{"compound": "orthorhombic Au2 C1 Na4 Se1", "space_group": "Amm2", "method": "DFT (LDA)", "remark": "doubtful", "electronic DOS in a window of about ±0.4 eV centered on the Fermi energy [states/eV per atom]": 0.067}